First-principles data

HISS run on interstitial C near the interface of SiO2 on the polar faces of 4H-SiC, 2.4 Å into the 4H-SiC from interface 2, the C face, (000-1), of 4H-SiC against SiO2, bonded to 2 C at charge +2, bonded to 2 C + 2 Si at charge -2 (remark: one site in one model; shallow levels aren't counted) finished: stable charge with the Fermi level at the VBM of 4H-SiC = 2 e, stable charge with the Fermi level at the CBM of 4H-SiC = -1 e